Computed values

Formula; Space group; System; Method; Remark; Isotropic hyperfine parameter a for ²⁷Al [MHz]; ²⁷Al anisotropic hyperfine constant b (A∥ = a + 2b) [MHz]
AlN; -; Ni substituting for Al (Ni_Al), charge -2, spin 1/2, about Cs symmetry, nucleus: Al with 4 N at 1.83 to 1.91 Å, 3.1 Å from the atom with the most spin, mean of 2 alike; r2SCAN on HSE06 geometries; the isotropic part lacks core polarization; 5.13; 0.61
alpha-Al2O3; R-3c; F on O's site next to N on O's site, charge +1, spin 1/2, about C1 symmetry, nucleus: Al with 5 O at 1.87 to 1.99 Å and 1 N at 1.93 Å, 1.93 Å from the atom with the most spin; r2SCAN on HSE06 geometries; the isotropic part lacks core polarization; -16.4; 1.87